Calculated properties

crystal  space group  theory  result
Mg$_2$Ir$_2$Al  P4/mbm, No. 127  DFT-r2SCAN  ħω_p (intraband, unscreened) 4.02 eV; smallest eigenvalue of the unscreened plasma frequency tensor 2.62 eV; energy of the lowest-lying plasmon 14.59 eV; threshold photon energy ħω_ib for interband absorption 0.71 eV; α$_s$ (opaque sample) 50 %; T$_{vis}$ of a 10 nm film 23 %
SrAu$_3$Si$_2$  C2/m, No. 12  DFT-r2SCAN  ħω_p (intraband, unscreened) 4.22 eV; smallest eigenvalue of the unscreened plasma frequency tensor 2.88 eV; energy of the lowest-lying plasmon 13.69 eV; −ε$_1$/ε$_2$ at 633 nm 0.36; α$_s$ (opaque sample) 40 %; T$_{vis}$ of a 10 nm film 33 %
Ca2Pd5Zn2Bi  P4/mbm  DFT-r2SCAN  ħω_p (intraband, unscreened) 3.22 eV; smallest eigenvalue of the unscreened plasma frequency tensor 2.64 eV; energy of the lowest-lying plasmon 9.28 eV; −ε$_1$/ε$_2$ at 633 nm 0.31; α$_s$ (opaque sample) 40 %; T$_{vis}$ of a 10 nm film 27 %
Ca$_5$Ni$_9$P$_7$  P$\bar{6}$, No. 174  DFT-r2SCAN  ħω_p (intraband, unscreened) 1.57 eV; smallest eigenvalue of the unscreened plasma frequency tensor 1.09 eV; energy of the lowest-lying plasmon 16.95 eV; α$_s$ (opaque sample) 52 %; T$_{vis}$ of a 10 nm film 34 %; bandwidth of hyperbolic dispersion 0.00 eV
BaIr$_2$  P6/mmm, No. 191  DFT-r2SCAN  ħω_p (intraband, unscreened) 3.94 eV; smallest eigenvalue of the unscreened plasma frequency tensor 1.03 eV; energy of the lowest-lying plasmon 10.58 eV; α$_s$ (opaque sample) 54 %; T$_{vis}$ of a 10 nm film 27 %; bandwidth of hyperbolic dispersion 0.19 eV
BaY$_2$Mg$_3$  P4/mmm, No. 123  DFT-r2SCAN  ħω_p (intraband, unscreened) 2.76 eV; smallest eigenvalue of the unscreened plasma frequency tensor 2.17 eV; energy of the lowest-lying plasmon 9.98 eV; −ε$_1$/ε$_2$ at 633 nm 0.28; α$_s$ (opaque sample) 42 %; T$_{vis}$ of a 10 nm film 33 %
Sc2CoCuGa4  Amm2  DFT-r2SCAN  ħω_p (intraband, unscreened) 3.64 eV; smallest eigenvalue of the unscreened plasma frequency tensor 2.66 eV; energy of the lowest-lying plasmon 14.72 eV; α$_s$ (opaque sample) 45 %; T$_{vis}$ of a 10 nm film 22 %; bandwidth of hyperbolic dispersion 0.00 eV
ZrTiCu$_2$Sn$_4$  P4mm, No. 99  DFT-r2SCAN  ħω_p (intraband, unscreened) 3.84 eV; smallest eigenvalue of the unscreened plasma frequency tensor 3.12 eV; energy of the lowest-lying plasmon 15.08 eV; α$_s$ (opaque sample) 43 %; T$_{vis}$ of a 10 nm film 18 %; bandwidth of hyperbolic dispersion 0.00 eV
Ca$_2$ZnAl  Amm2, No. 38  DFT-r2SCAN  ħω_p (intraband, unscreened) 3.86 eV; smallest eigenvalue of the unscreened plasma frequency tensor 2.54 eV; energy of the lowest-lying plasmon 11.14 eV; −ε$_1$/ε$_2$ at 633 nm 0.81; α$_s$ (opaque sample) 35 %; T$_{vis}$ of a 10 nm film 38 %
La$_3$As$_2$S  Immm, No. 71  r2SCAN+rVV10  ħω_p (intraband, unscreened) 3.70 eV; smallest eigenvalue of the unscreened plasma frequency tensor 3.63 eV; energy of the lowest-lying plasmon 1.22 eV; above-plasmon transparency window width 0.43 eV; α$_s$ (opaque sample) 64 %; T$_{vis}$ of a 10 nm film 53 %
SrRhIr  Imma, No. 74  DFT-r2SCAN  ħω_p (intraband, unscreened) 3.98 eV; smallest eigenvalue of the unscreened plasma frequency tensor 3.60 eV; energy of the lowest-lying plasmon 9.44 eV; −ε$_1$/ε$_2$ at 633 nm 0.64; α$_s$ (opaque sample) 32 %; T$_{vis}$ of a 10 nm film 21 %
ZrTiPdCu  P4mm, No. 99  DFT-r2SCAN  ħω_p (intraband, unscreened) 4.17 eV; energy of the lowest-lying plasmon 11.98 eV; α$_s$ (opaque sample) 40 %; T$_{vis}$ of a 10 nm film 17 %; bandwidth of hyperbolic dispersion 0.00 eV; mean interband ε″ (800–2500 nm) 37
Y$_2$AgGe  Amm2, No. 38  DFT-r2SCAN  ħω_p (intraband, unscreened) 2.59 eV; smallest eigenvalue of the unscreened plasma frequency tensor 1.86 eV; energy of the lowest-lying plasmon 13.30 eV; α$_s$ (opaque sample) 51 %; T$_{vis}$ of a 10 nm film 32 %; bandwidth of hyperbolic dispersion 0.00 eV
HfRhIr  P6$_3$/mmc, No. 194  DFT-r2SCAN  ħω_p (intraband, unscreened) 4.42 eV; smallest eigenvalue of the unscreened plasma frequency tensor 3.74 eV; energy of the lowest-lying plasmon 10.73 eV; α$_s$ (opaque sample) 46 %; T$_{vis}$ of a 10 nm film 21 %; bandwidth of hyperbolic dispersion 0.00 eV
ordered Mg$_{0.5}$Zn$_{2.5}$Ga$_4$  I$\bar{4}$, No. 82  DFT-r2SCAN  ħω_p (intraband, unscreened) 3.40 eV; energy of the lowest-lying plasmon 13.43 eV; −ε$_1$/ε$_2$ at 633 nm 0.58; α$_s$ (opaque sample) 23 %; T$_{vis}$ of a 10 nm film 7 %; bandwidth of hyperbolic dispersion 0.00 eV
TiNbCP  P63mc  DFT-r2SCAN  ħω_p (intraband, unscreened) 2.73 eV; energy of the lowest-lying plasmon 21.26 eV; α$_s$ (opaque sample) 45 %; T$_{vis}$ of a 10 nm film 24 %; bandwidth of hyperbolic dispersion 0.00 eV; mean interband ε″ (800–2500 nm) 40
Ag$_3$Te$_2$  Ibam, No. 72  DFT-r2SCAN  ħω_p (intraband, unscreened) 3.47 eV; smallest eigenvalue of the unscreened plasma frequency tensor 1.77 eV; energy of the lowest-lying plasmon 1.76 eV; above-plasmon transparency window width 0.00 eV; α$_s$ (opaque sample) 55 %; T$_{vis}$ of a 10 nm film 56 %
BaAg$_4$Ga$_2$  Cmmm, No. 65  DFT-r2SCAN  ħω_p (intraband, unscreened) 4.99 eV; smallest eigenvalue of the unscreened plasma frequency tensor 4.67 eV; energy of the lowest-lying plasmon 7.38 eV; −ε$_1$/ε$_2$ at 633 nm 0.34; α$_s$ (opaque sample) 37 %; T$_{vis}$ of a 10 nm film 29 %
ZrVGe  P4/nmm, No. 129  DFT-r2SCAN  ħω_p (intraband, unscreened) 3.21 eV; smallest eigenvalue of the unscreened plasma frequency tensor 1.94 eV; energy of the lowest-lying plasmon 17.97 eV; α$_s$ (opaque sample) 45 %; T$_{vis}$ of a 10 nm film 21 %; bandwidth of hyperbolic dispersion 0.00 eV
Pt$_2$CdSi  Pmmn, No. 59  DFT-r2SCAN  ħω_p (intraband, unscreened) 6.15 eV; smallest eigenvalue of the unscreened plasma frequency tensor 5.01 eV; energy of the lowest-lying plasmon 17.62 eV; −ε$_1$/ε$_2$ at 633 nm 0.11; α$_s$ (opaque sample) 39 %; T$_{vis}$ of a 10 nm film 29 %
La6Ru2RhAu  R3  DFT-r2SCAN  ħω_p (intraband, unscreened) 2.24 eV; smallest eigenvalue of the unscreened plasma frequency tensor 2.12 eV; energy of the lowest-lying plasmon 10.78 eV; α$_s$ (opaque sample) 44 %; T$_{vis}$ of a 10 nm film 23 %; bandwidth of hyperbolic dispersion 0.00 eV
Ni$_5$Zn$_2$Si  I4/mmm, No. 139  DFT-r2SCAN  ħω_p (intraband, unscreened) 4.78 eV; smallest eigenvalue of the unscreened plasma frequency tensor 4.23 eV; energy of the lowest-lying plasmon 16.48 eV; −ε$_1$/ε$_2$ at 633 nm 0.53; α$_s$ (opaque sample) 38 %; T$_{vis}$ of a 10 nm film 30 %
TaFe$_2$  P6$_3$/mmc, No. 194  DFT-r2SCAN  ħω_p (intraband, unscreened) 2.98 eV; energy of the lowest-lying plasmon 20.92 eV; α$_s$ (opaque sample) 39 %; T$_{vis}$ of a 10 nm film 13 %; bandwidth of hyperbolic dispersion 0.00 eV; mean interband ε″ (800–2500 nm) 44
Ca2Au5Zn12  R-3m  DFT-r2SCAN  ħω_p (intraband, unscreened) 4.55 eV; smallest eigenvalue of the unscreened plasma frequency tensor 4.37 eV; energy of the lowest-lying plasmon 11.19 eV; −ε$_1$/ε$_2$ at 633 nm 1.2; α$_s$ (opaque sample) 24 %; T$_{vis}$ of a 10 nm film 26 %